We ran r2SCAN on rhombohedral Cs2RbMg3H9 [R-3m] and found that its electron DOS mass mde is 0.40 m_e, its effective DOS Nc (T = 300 K) is 6.4e+18 per cm³, its energy separation between the two lowest conduction bands is 1.22 eV, its hole mass is 1.3 m_e, its hole DOS mass mdh is 3.7 m_e and its 300 K effective density of valence-band states NV is 1.8e+20 per cm³.
We ran r2SCAN+rVV10 on Tl3Bi2SbSe6 [C2/m] and found that its electron DOS mass mde is 0.11 m_e, its effective DOS Nc (T = 300 K) is 9.7e+17 per cm³, its energy separation between the two lowest conduction bands is 1.11 eV, its hole mass is 0.15 m_e, its hole DOS mass mdh is 0.13 m_e and its 300 K effective density of valence-band states NV is 1.2e+18 per cm³.
When K2GeSi6O15 [Cc] is calculated with r2SCAN, the electron DOS mass mde is 0.50 m_e, the effective DOS Nc (T = 300 K) is 8.7e+18 per cm³, the energy separation between the two lowest conduction bands is 0.65 eV, the hole mass is 11 m_e, the hole DOS mass mdh is 10 m_e and the 300 K effective density of valence-band states NV is 8.4e+20 per cm³.
We ran r2SCAN+rVV10 on hexagonal FrNpTe2 [P6_3/mmc] and found that its electron DOS mass mde is 0.65 m_e, its effective DOS Nc (T = 300 K) is 1.3e+19 per cm³, its CB1–CB2 separation within the CBM spin channel is 0.17 eV, its energy distance to the bottom of the conduction band of opposite spin is 0.42 eV, its hole mass is 0.78 m_e and its hole DOS mass mdh is 0.58 m_e.
We ran r2SCAN on monoclinic MoTe2O7 [P2_1/c] and found that its electron DOS mass mde is 5.9 m_e, its effective DOS Nc (T = 300 K) is 3.6e+20 per cm³, its energy separation between the two lowest conduction bands is 0.01 eV, its hole mass is 5.7 m_e, its hole DOS mass mdh is 6.8 m_e and its 300 K effective density of valence-band states NV is 4.4e+20 per cm³.
We ran r2SCAN+rVV10 on triclinic C20H16Br2 [P-1] and found that its electron DOS mass mde is 2.8 m_e, its effective DOS Nc (T = 300 K) is 1.2e+20 per cm³, its energy separation between the two lowest conduction bands is 0.40 eV, its hole mass is 5.8 m_e, its hole DOS mass mdh is 6.1 m_e and its 300 K effective density of valence-band states NV is 3.8e+20 per cm³.
We ran r2SCAN+U+rVV10 on monoclinic NaPbMnCl6 [C2] and found that its electron DOS mass mde is 3.1 m_e, its effective DOS Nc (T = 300 K) is 1.3e+20 per cm³, its CB1–CB2 separation within the CBM spin channel is 4.05 eV, its energy distance to the bottom of the conduction band of opposite spin is 2.67 eV, its hole mass is 0.99 m_e and its hole DOS mass mdh is 1.0 m_e.
When orthorhombic Fr2CoSe2 [Ibam] is calculated with r2SCAN+rVV10, the electron DOS mass mde is 7.0 m_e, the effective DOS Nc (T = 300 K) is 4.6e+20 per cm³, the CB1–CB2 separation within the CBM spin channel is 0.00 eV, the hole mass is 4.1 m_e, the hole DOS mass mdh is 6.8 m_e and the 300 K effective density of valence-band states NV is 4.5e+20 per cm³.
We ran r2SCAN on monoclinic EuHf(AsO4)2 [C2] and found that its electron DOS mass mde is 0.59 m_e, its effective DOS Nc (T = 300 K) is 1.1e+19 per cm³, its CB1–CB2 separation within the CBM spin channel is 0.05 eV, its hole DOS mass mdh is 46 m_e, its 300 K effective density of valence-band states NV is 7.7e+21 per cm³ and its energy separation to the next valence band of the same spin is 0.00 eV.
When orthorhombic BPSe4 [I222] is calculated with r2SCAN+rVV10, the electron DOS mass mde is 0.93 m_e, the effective DOS Nc (T = 300 K) is 2.3e+19 per cm³, the energy separation between the two lowest conduction bands is 1.89 eV, the hole mass is 1.3 m_e, the hole DOS mass mdh is 2.2 m_e and the 300 K effective density of valence-band states NV is 7.9e+19 per cm³.
We ran r2SCAN+U on Fe2P5O15 [Pc] and found that its electron DOS mass mde is 10 m_e, its effective DOS Nc (T = 300 K) is 8.4e+20 per cm³, its CB1–CB2 separation within the CBM spin channel is 0.00 eV, its energy distance to the bottom of the conduction band of opposite spin is 3.15 eV, its hole DOS mass mdh is 23 m_e and its 300 K effective density of valence-band states NV is 2.8e+21 per cm³.
When tetragonal Zr2RuPtBi2 [I-42d] is calculated with r2SCAN, the electron DOS mass mde is 0.24 m_e, the effective DOS Nc (T = 300 K) is 2.9e+18 per cm³, the energy separation between the two lowest conduction bands is 0.42 eV, the hole mass is 0.72 m_e, the hole DOS mass mdh is 1.8 m_e and the 300 K effective density of valence-band states NV is 6e+19 per cm³.
We ran r2SCAN on monoclinic Ca3Th2ZrP6 [C2/m] and found that its electron DOS mass mde is 0.57 m_e, its effective DOS Nc (T = 300 K) is 1.1e+19 per cm³, its energy separation between the two lowest conduction bands is 0.68 eV, its hole mass is 0.47 m_e, its hole DOS mass mdh is 0.72 m_e and its 300 K effective density of valence-band states NV is 1.5e+19 per cm³.
When orthorhombic calcium chromite (CaCr2O4) [Cmcm] is calculated with r2SCAN+U, the electron DOS mass mde is 8.6 m_e, the effective DOS Nc (T = 300 K) is 6.3e+20 per cm³, the CB1–CB2 separation within the CBM spin channel is 0.00 eV, the hole mass is 6.4 m_e, the hole DOS mass mdh is 7.6 m_e and the 300 K effective density of valence-band states NV is 5.3e+20 per cm³.
We ran r2SCAN+U+rVV10 on (NH4)2CrF6 [P-3m1] and found that its electron DOS mass mde is 8.4 m_e, its effective DOS Nc (T = 300 K) is 6.1e+20 per cm³, its CB1–CB2 separation within the CBM spin channel is 2.86 eV, its energy distance to the bottom of the conduction band of opposite spin is 1.50 eV, its hole mass is 14 m_e and its hole DOS mass mdh is 11 m_e.
When monoclinic BaAg2ZnF6 [P2_1/c] is calculated with r2SCAN, the electron DOS mass mde is 0.50 m_e, the effective DOS Nc (T = 300 K) is 8.8e+18 per cm³, the energy separation between the two lowest conduction bands is 2.03 eV, the hole mass is 7.7 m_e, the hole DOS mass mdh is 8.7 m_e and the 300 K effective density of valence-band states NV is 6.4e+20 per cm³.
When tetragonal TbTmCu2O2Se2 [P4mm] is calculated with r2SCAN, the electron DOS mass mde is 0.26 m_e, the effective DOS Nc (T = 300 K) is 3.4e+18 per cm³, the energy separation between the two lowest conduction bands is 0.62 eV, the hole mass is 0.82 m_e, the hole DOS mass mdh is 2.5 m_e and the 300 K effective density of valence-band states NV is 1e+20 per cm³.
When L-Mg2NF is calculated with r2SCAN, the electron DOS mass mde is 0.31 m_e, the effective DOS Nc (T = 300 K) is 4.4e+18 per cm³, the energy separation between the two lowest conduction bands is 4.32 eV, the hole mass is 1.8 m_e, the hole DOS mass mdh is 5.9 m_e and the 300 K effective density of valence-band states NV is 3.6e+20 per cm³.
We ran r2SCAN on monoclinic RbZn4(BO3)3 [P2/c] and found that its electron DOS mass mde is 0.47 m_e, its effective DOS Nc (T = 300 K) is 8.2e+18 per cm³, its energy separation between the two lowest conduction bands is 0.87 eV, its hole mass is 4.0 m_e, its hole DOS mass mdh is 9.6 m_e and its 300 K effective density of valence-band states NV is 7.4e+20 per cm³.
We ran r2SCAN on rhombohedral SnTa3(PO4)6 [R3] and found that its electron DOS mass mde is 5.1 m_e, its effective DOS Nc (T = 300 K) is 2.9e+20 per cm³, its CB1–CB2 separation within the CBM spin channel is 0.04 eV, its energy distance to the bottom of the conduction band of opposite spin is 0.10 eV, its hole mass is 8.9 m_e and its hole DOS mass mdh is 8.2 m_e.
We ran r2SCAN on monoclinic RbAgCuF6 [C2] and found that its electron DOS mass mde is 10 m_e, its effective DOS Nc (T = 300 K) is 8e+20 per cm³, its CB1–CB2 separation within the CBM spin channel is 0.40 eV, its hole mass is 45 m_e, its hole DOS mass mdh is 20 m_e and its 300 K effective density of valence-band states NV is 2.3e+21 per cm³.
When Cm2SnS5 [Pbam] is calculated with r2SCAN, the electron DOS mass mde is 0.23 m_e, the effective DOS Nc (T = 300 K) is 2.7e+18 per cm³, the CB1–CB2 separation within the CBM spin channel is 1.14 eV, the hole mass is 1.0 m_e, the hole DOS mass mdh is 1.6 m_e and the 300 K effective density of valence-band states NV is 5.2e+19 per cm³.
When orthorhombic K3NbS4 [Pnma] is calculated with r2SCAN+rVV10, the electron DOS mass mde is 2.9 m_e, the effective DOS Nc (T = 300 K) is 1.2e+20 per cm³, the energy separation between the two lowest conduction bands is 0.02 eV, the hole mass is 2.6 m_e, the hole DOS mass mdh is 2.4 m_e and the 300 K effective density of valence-band states NV is 9.4e+19 per cm³.
We ran r2SCAN+rVV10 on hexagonal KZnAs [P-6m2] and found that its electron DOS mass mde is 0.11 m_e, its effective DOS Nc (T = 300 K) is 9.6e+17 per cm³, its energy separation between the two lowest conduction bands is 1.68 eV, its hole mass is 0.41 m_e, its hole DOS mass mdh is 1.2 m_e and its 300 K effective density of valence-band states NV is 3.4e+19 per cm³.
When monoclinic Ba2PmMoO6 [C2/m] is calculated with r2SCAN+U, the electron DOS mass mde is 1.8 m_e, the effective DOS Nc (T = 300 K) is 6.3e+19 per cm³, the CB1–CB2 separation within the CBM spin channel is 0.18 eV, the hole mass is 4.9 m_e, the hole DOS mass mdh is 9.9 m_e and the 300 K effective density of valence-band states NV is 7.9e+20 per cm³.
When monoclinic Tl2NpCl4F2 [C2/m] is calculated with r2SCAN+rVV10, the electron DOS mass mde is 11 m_e, the effective DOS Nc (T = 300 K) is 9.6e+20 per cm³, the CB1–CB2 separation within the CBM spin channel is 0.00 eV, the energy distance to the bottom of the conduction band of opposite spin is 0.38 eV, the hole mass is 32 m_e and the hole DOS mass mdh is 12 m_e.
When monoclinic Bi7O5F11 [C2] is calculated with r2SCAN, the electron DOS mass mde is 1.3 m_e, the effective DOS Nc (T = 300 K) is 3.5e+19 per cm³, the energy separation between the two lowest conduction bands is 0.26 eV, the hole mass is 8.3 m_e, the hole DOS mass mdh is 16 m_e and the 300 K effective density of valence-band states NV is 1.5e+21 per cm³.
When triclinic Cu6OF11 [P1] is calculated with r2SCAN, the electron DOS mass mde is 4.6 m_e, the effective DOS Nc (T = 300 K) is 2.4e+20 per cm³, the CB1–CB2 separation within the CBM spin channel is 0.27 eV, the energy distance to the bottom of the conduction band of opposite spin is 0.69 eV, the hole mass is 13 m_e and the hole DOS mass mdh is 8.4 m_e.
We ran r2SCAN on orthorhombic Ca3TeO4Br2 [Amm2] and found that its electron DOS mass mde is 1.1 m_e, its effective DOS Nc (T = 300 K) is 3e+19 per cm³, its energy separation between the two lowest conduction bands is 0.33 eV, its hole mass is 3.5 m_e, its hole DOS mass mdh is 5.0 m_e and its 300 K effective density of valence-band states NV is 2.8e+20 per cm³.
When monoclinic K2Li2CeO4 [C2/m] is calculated with r2SCAN, the electron DOS mass mde is 20 m_e, the effective DOS Nc (T = 300 K) is 2.2e+21 per cm³, the energy separation between the two lowest conduction bands is 0.20 eV, the hole mass is 4.4 m_e, the hole DOS mass mdh is 7.3 m_e and the 300 K effective density of valence-band states NV is 4.9e+20 per cm³.
When C26H30O19 [C2] is calculated with r2SCAN+rVV10, the electron DOS mass mde is 11 m_e, the effective DOS Nc (T = 300 K) is 8.7e+20 per cm³, the energy separation between the two lowest conduction bands is 0.22 eV, the hole mass is 20 m_e, the hole DOS mass mdh is 13 m_e and the 300 K effective density of valence-band states NV is 1.1e+21 per cm³.
We ran r2SCAN+rVV10 on triclinic C13H8BrNO3S [P-1] and found that its electron DOS mass mde is 3.2 m_e, its effective DOS Nc (T = 300 K) is 1.4e+20 per cm³, its energy separation between the two lowest conduction bands is 0.01 eV, its hole mass is 2.3 m_e, its hole DOS mass mdh is 4.2 m_e and its 300 K effective density of valence-band states NV is 2.2e+20 per cm³.